We ran r2SCAN+U on Rb5Ce2Cl12 [C2/m] and found that its states at the Fermi level is 0.58 per eV per atom.